Compound; Space group; Functional; Refractive index in the long-wavelength limit; Optical permittivity ε_opt; Index of refraction at 589 nm; Birefringence in the long-wavelength limit; 589 nm birefringence; Photon energy at which the direct absorption coefficient reaches 1 μm⁻¹ [eV]
CeCu2NpO2S2; P4mm, no. 99; r2SCAN shifted to the HSE06 gap; 2.53; 6.43; 2.72; 0.125; 0.194; 2.24